Calculated properties

magnesium telluride (Fm$\bar{3}$m) | r2SCAN | Poisson's ratio (Hill average) 0.224 | longitudinal speed of sound in a polycrystal 4.474 km/s | transverse speed of sound in a polycrystal 2.669 km/s | elastic Debye temperature 295.9 K
CsCl-type ruthenium monosilicide (Pm$\bar{3}$m) | r2SCAN | Poisson's ratio (Hill average) 0.307 | longitudinal speed of sound in a polycrystal 7.218 km/s | transverse speed of sound in a polycrystal 3.808 km/s | elastic Debye temperature 547.6 K
VSi (P213) | PBEsol | Poisson's ratio (Hill average) 0.295 | longitudinal speed of sound in a polycrystal 7.859 km/s | transverse speed of sound in a polycrystal 4.234 km/s | elastic Debye temperature 599.5 K
intermetallic MgAu$_2$Sn (Pm) | PBEsol | Poisson's ratio (Hill average) 0.379 | longitudinal speed of sound in a polycrystal 3.224 km/s | transverse speed of sound in a polycrystal 1.421 km/s | elastic Debye temperature 176.7 K